- beta-Si₃N₄, Ge replacing Si, charge -1, spin 1/2, about Cs symmetry, nucleus: Ge with 4 N at 1.88 to 1.92 Å, part of the defect and with the most spin: HSE06 (remark: this charge is never the stable one) ⁷³Ge quadrupolar coupling constant -24.3 MHz, quadrupolar asymmetry parameter ηQ 0.84, atomic spin population (Voronoi partitioning) 0.344 electrons, s-projected spin magnetization within the atom's PAW sphere 0.165 electrons, net p-electron spin within the atom's projector augmented-wave sphere 0.071 electrons, d-orbital spin population in the atom's PAW sphere 0.019 electrons
- rutile GeO₂, Ge vacancy paired with F replacing O, charge -2, spin 1/2, about Cs symmetry, nucleus: Ge with 6 O at 1.74 to 1.97 Å, 1.91 Å from the atom with the most spin: HSE06 ⁷³Ge quadrupolar coupling constant 35.6 MHz, quadrupolar asymmetry parameter ηQ 0.24, atomic spin population (Voronoi partitioning) -0.008 electrons, s-projected spin magnetization within the atom's PAW sphere -0.004 electrons, net p-electron spin within the atom's projector augmented-wave sphere -0.009 electrons, d-orbital spin population in the atom's PAW sphere -0.001 electrons
- quartz (SiO₂) (#154), O vacancy paired with Ge replacing Si, charge +1, spin 1/2, about C1 symmetry, nucleus: Ge with 3 O at 1.75 Å, part of the defect and with the most spin: HSE06 (remark: this charge is never the stable one) ⁷³Ge quadrupolar coupling constant 14.8 MHz, quadrupolar asymmetry parameter ηQ 0.64, atomic spin population (Voronoi partitioning) 0.645 electrons, s-projected spin magnetization within the atom's PAW sphere 0.187 electrons, net p-electron spin within the atom's projector augmented-wave sphere 0.197 electrons, d-orbital spin population in the atom's PAW sphere 0.009 electrons
- hexagonal GaN, Ge replacing N, charge +2, spin 3/2, about C3v symmetry, nucleus: Ge with 4 Ga at 2.39 to 2.41 Å, part of the defect and with the most spin: r2SCAN on HSE06 geometries ⁷³Ge quadrupolar coupling constant 0.27 MHz, atomic spin population (Voronoi partitioning) 1.222 electrons
- alpha-Al₂O₃ (#167), O vacancy paired with Ge replacing Al, charge -2, spin 1/2, about C1 symmetry, nucleus: Ge with 2 O at 2.13 to 2.41 Å and 2 Al at 2.34 to 2.36 Å, part of the defect and with the most spin: PBEsol on HSE06 geometries (remark: the sign means little, as η is near 1) ⁷³Ge quadrupolar coupling constant 198 MHz
- bixbyite In₂O₃, N replacing O paired with Ge replacing In, charge +3, spin 1/2, on the In site with 6 O at a mean 2.19 Å, about C1 symmetry, nucleus: Ge with 4 O at 1.84 to 1.93 Å and 1 N at 1.87 Å, part of the defect, 1.87 Å from the atom with the most spin: DD-PBE0 on HSE06 geometries ⁷³Ge quadrupolar coupling constant -16.8 MHz, atomic spin population (Voronoi partitioning) -0.003 electrons
- 4H-SiC (#186), C vacancy paired with Ge replacing Si, 4H polytype, charge -1, spin 1/2, on the hexagonal site of C and the hexagonal site of Si, about C1 symmetry, nucleus: Ge with 3 C at 1.99 to 2.02 Å, part of the defect, 2.97 Å from the atom with the most spin: DD-PBE0 on HSE06 geometries ⁷³Ge quadrupolar coupling constant 41.2 MHz, atomic spin population (Voronoi partitioning) 0.083 electrons
- β-Ga₂O₃ (#12), Ga vacancy paired with Ge replacing Ga, charge -1, spin 1/2, on the Ga site with 4 O at a mean 1.84 Å and the Ga site with 4 O at a mean 1.84 Å, about Cs symmetry, nucleus: Ge with 6 O at 1.84 to 1.95 Å, part of the defect, 3.82 Å from the atom with the most spin: DD-PBE0 on HSE06 geometries (remark: this charge is never the stable one) ⁷³Ge quadrupolar coupling constant 42.3 MHz, atomic spin population (Voronoi partitioning) 0.000 electrons
- wurtzite AlN (#186), Ge replacing N, charge +1, spin 1, about Cs symmetry, nucleus: Ge with 4 Al at 2.28 to 2.42 Å, part of the defect and with the most spin: PBEsol on HSE06 geometries ⁷³Ge quadrupolar coupling constant 129 MHz, atomic spin population (Voronoi partitioning) 0.859 electrons
- sinoite (Si₂N₂O), Ge replacing Si, charge -1, spin 1/2, about C1 symmetry, nucleus: Ge with 1 O at 1.89 Å and 3 N at 1.89 to 1.95 Å, part of the defect and with the most spin: PBEsol on HSE06 geometries (remark: this charge is never the stable one) ⁷³Ge quadrupolar coupling constant 20.7 MHz, atomic spin population (Voronoi partitioning) 0.394 electrons
- HfZrO4 (Pc), Ge on Hf's site, polar orthorhombic phase, Hf and Zr in alternate (001) planes, charge +1, spin 1/2, about C1 symmetry, nucleus: Ge with 6 O at 1.89 to 1.98 Å, part of the defect, 1.89 Å from the atom with the most spin: PBEsol on HSE06 geometries ⁷³Ge quadrupolar coupling constant -14.2 MHz, atomic spin population (Voronoi partitioning) -0.009 electrons